{"formula": "orthorhombic MgSiTe3", "sg": "Fdd2", "xc": "r²SCAN+rVV10", "ρ [g cm⁻³]": 4.47, "cohesive energy of the solid [eV per atom]": 3.16}
{"formula": "ThRhSn", "sg": "P-62m", "xc": "phonons alone in r²SCAN, at 300 K", "electron λ_mfp (300 K, r2SCAN) [nm]": 12.1}
{"formula": "orthorhombic uranium tungsten boride UWB2", "sg": "Pnma", "xc": "r2SCAN", "formation energy from the elements [eV per atom]": -0.34}
{"formula": "MgMnSeS", "sg": "Pmm2", "xc": "r2SCAN", "volume per atom [Å3/atom]": 23.8}
{"formula": "monoclinic sodium lutetium fluoride Na3LuF6", "sg": "P2_1/m", "xc": "r2SCAN", "magnetization M [μ_B/atom]": 0.00}
{"formula": "monoclinic Lu4B2O15C3", "sg": "C2/c", "xc": "r2SCAN", "ε(0)": 9.7}
{"formula": "monoclinic lithium scandium tantalum nitride Li4ScTaN4", "sg": "P2/m", "xc": "r2SCAN", "electron effective mass [m_0]": 0.67}
{"formula": "triclinic Tl3MoO4(HSeO3)·2H2O", "sg": "P1", "xc": "HSE06", "calculated direct band gap [eV]": 4.30, "calculated E_g^SOC [eV]": 4.13}
{"formula": "tetragonal rubidium gold chloride Rb4AuCl3", "sg": "P4/mmm", "xc": "HSE06", "calculated direct band gap [eV]": 2.92}
{"formula": "monoclinic Pb2TeO5", "sg": "C2/c", "xc": "r2SCAN", "formation energy from the elements [eV per atom]": -1.25}
{"formula": "rhombohedral magnesium mercury oxide MgHgO2", "sg": "R-3m", "xc": "r²SCAN+rVV10 with independent particles and HSE06's gap, where absorption reaches 1 per μm", "remark": "by direct transitions alone, 0.72 eV above the indirect gap", "photon energy at which the absorption coefficient reaches 1 μm⁻¹ [eV]": 3.87}
{"formula": "cubic Laves phase Al2Ca", "xc": "isotropic Eliashberg theory in r²SCAN", "T_c (iso. Eliashberg, r2SCAN) [K]": 0.0}
{"formula": "BaFe2S4", "sg": "Imm2", "xc": "r²SCAN+rVV10", "formation energy from the elements [eV per atom]": -1.09}
{"formula": "orthorhombic niobium palladium silicide NbPdSi", "sg": "Pnma", "xc": "r²SCAN, for the best-conducting or the mean polarisation", "remark": "above a zero of ε1 at 0.77 eV that is too damped to count", "lowest plasmon energy ħω_p (highest-conductivity or averaged polarization) [eV]": 20.52}
{"formula": "monoclinic HfS3C2N2", "sg": "C2/m", "xc": "r²SCAN+rVV10", "ρ [g cm⁻³]": 3.19, "E_hull (compound itself excluded from the hull) [meV per atom]": 316, "cohesive energy of the solid [eV per atom]": 5.51}
{"formula": "tetragonal PtNdAsO", "sg": "P4/nmm", "xc": "r²SCAN+rVV10", "remark": "4f moments left out", "magnetization M [μ_B/atom]": 0.00}
{"formula": "tetragonal calcium gallium bromide CaGaBr", "sg": "P4/nmm", "xc": "r²SCAN+rVV10", "magnetization M [μ_B/atom]": 0.00}
{"formula": "Rb3TaO4", "sg": "Cm", "xc": "HSE06", "calculated direct band gap [eV]": 5.05}
{"formula": "AgScS2", "sg": "R-3m", "xc": "r2SCAN", "remark": "without LO-TO splitting", "highest phonon wavenumber at q = 0 (without LO–TO splitting) [1/cm]": 303}
{"formula": "monoclinic magnesium beryllium bromide MgBe2Br6", "sg": "C2/m", "xc": "rev-vdW-DF2", "formation energy from the elements [eV per atom]": -1.14}
{"formula": "tetragonal titanium gallium germanide TiGa2Ge", "sg": "I4/mmm", "xc": "r2SCAN", "calculated band gap E_g [eV]": 0.00}
{"formula": "orthorhombic magnesium indium antimonide Mg3InSb3", "sg": "C222_1", "xc": "G0W0 with spin-orbit coupling", "calculated band gap E_g [eV]": 0.99}
{"formula": "tetragonal calcium nickel phosphide CaNi2P2", "sg": "I4/mmm", "xc": "r²SCAN+rVV10", "formation energy from the elements [eV per atom]": -0.94}
{"formula": "hexagonal tungsten chromium phosphide WCrP2", "sg": "P6_3/mmc", "case": "wavelength: 633, thickness: 10", "xc": "PBEsol, from the optical spectrum", "free-carrier plasma energy [eV]": 4.75}